{"formula": "aqueous [In(C6H18N4)(H2O)2]³⁺", "case": "distorted octahedral, singlet, ligand bound by 4 amine N; ligand, in any protonation state: triethylenetetramine", "xc": "B3LYP-D4/C-PCM with no outer waters", "shortest amine N–In bond [Å]": 2.247, "maximum In–N_amine distance [Å]": 2.304, "indium–water bond length [Å]": 2.287}